Calculated properties

We ran DFT-HSE06 on lanthanum at the hafnium position in m-HfO<sub>2</sub> (remark: the host may rearrange around La_Hf(+1)) and found that its net spin moment (charge +1) is 2 μB.